Task: estimate the rev-vdW-DF2 result for HfGe5N8 (R-3m).
Answer: formation energy -0.30 eV/atom

Q: What does PET-OMat-S (machine-learned potential) give for a 2D sheet of Y<sub>2</sub>Te<sub>2</sub>S?
A: The formation energy is -1.54 eV/atom.